Within r2SCAN, Zr6NbAu (space group I4/mmm) is found to have a field gradient Vzz (Nb) of -5.25 ×10²¹ V/m², a field gradient's asymmetry (Nb) of 0.00, a quadrupole coupling size (Nb) of 40.6 MHz and a highest NQR line (Nb) of 6.77 MHz.
Y₃Ni₂Ru (space group P4/mmm) was studied in r2SCAN, where its field gradient Vzz (Ni) equals -0.60 ×10²¹ V/m², its field gradient's asymmetry (Ni) equals 0.00, its quadrupole coupling size (Ni) equals 2.36 MHz, its highest NQR line (Ni) equals 1.18 MHz, its field gradient Vzz (Ru) equals 3.70 ×10²¹ V/m² and its field gradient's asymmetry (Ru) equals 0.00.
AsTeSe₃ (space group P2₁/m) was studied in r2SCAN+rVV10, where its field gradient Vzz (As) equals -5.01 ×10²¹ V/m², its field gradient's asymmetry (As) equals 0.35, its quadrupole coupling size (As) equals 37.7 MHz, its highest NQR line (As) equals 19.2 MHz, its field gradient Vzz (Te) equals -58.7 ×10²¹ V/m² and its field gradient's asymmetry (Te) equals 0.03.
Within r2SCAN+U, MnGa₂MoO₈ (space group Cmmm) is found to have a field gradient Vzz (Mn) of -6.05 ×10²¹ V/m², a field gradient's asymmetry (Mn) of 0.32, a quadrupole coupling size (Mn) of 48.2 MHz, a highest NQR line (Mn) of 14.2 MHz, a field gradient Vzz (Ga) of 8.52 ×10²¹ V/m² and a field gradient's asymmetry (Ga) of 0.24.
Within r2SCAN, La₂Ga₂Al₅ (space group P4/mmm) is found to have a field gradient Vzz (Ga) of 0.01 ×10²¹ V/m².
YAgZn₁₀ (space group Pmmm) was studied in r2SCAN, where its field gradient Vzz (Y) equals -1.83 ×10²¹ V/m², its field gradient's asymmetry (Y) equals 0.32, its field gradient Vzz (Ag) equals 3.53 ×10²¹ V/m² and its field gradient's asymmetry (Ag) equals 0.10.
Rb2CuNiCl6 (space group I4/mmm) was studied in r2SCAN+U, where its field gradient Vzz (Rb) equals 0.71 ×10²¹ V/m², its field gradient's asymmetry (Rb) equals 0.00, its quadrupole coupling size (Rb) equals 2.28 MHz, its highest NQR line (Rb) equals 1.14 MHz, its field gradient Vzz (Cu) equals -12.8 ×10²¹ V/m² and its field gradient's asymmetry (Cu) equals 0.00.
RbAg₂CuBr₄ (space group Pmn2₁) was studied in r2SCAN+rVV10, where its field gradient Vzz (Cu) equals -1.23 ×10²¹ V/m², its field gradient's asymmetry (Cu) equals 0.28, its quadrupole coupling size (Cu) equals 6.55 MHz and its highest NQR line (Cu) equals 3.32 MHz.
CrPt₂Zn (space group I4/mmm) was studied in r2SCAN, where its field gradient Vzz (Cr) equals 1.08 ×10²¹ V/m², its field gradient's asymmetry (Cr) equals 0.00, its quadrupole coupling size (Cr) equals 3.93 MHz, its highest NQR line (Cr) equals 1.96 MHz, its field gradient Vzz (Zn) equals -1.42 ×10²¹ V/m² and its field gradient's asymmetry (Zn) equals 0.00.
Within r2SCAN, MgV₂Te₂O₁₀ (space group P1̄) is found to have a field gradient Vzz (Mg) of -0.83 ×10²¹ V/m², a field gradient's asymmetry (Mg) of 0.89, a quadrupole coupling size (Mg) of 4.01 MHz, a highest NQR line (Mg) of 1.08 MHz, a field gradient Vzz (V) of -4.97 ×10²¹ V/m² and a field gradient's asymmetry (V) of 0.57.
C10H10ClFN2OS (space group P-1) was studied in r2SCAN+rVV10, where its field gradient Vzz (O) equals -14.8 ×10²¹ V/m², its field gradient's asymmetry (O) equals 0.16, its quadrupole coupling size (O) equals 9.16 MHz, its highest NQR line (O) equals 2.73 MHz, its field gradient Vzz (S) equals 20.1 ×10²¹ V/m² and its field gradient's asymmetry (S) equals 0.82.
AlSeCl (space group C2/m) was studied in r2SCAN+rVV10, where its field gradient Vzz (Cl) equals 12.9 ×10²¹ V/m², its field gradient's asymmetry (Cl) equals 0.10, its quadrupole coupling size (Cl) equals 25.5 MHz and its highest NQR line (Cl) equals 12.8 MHz.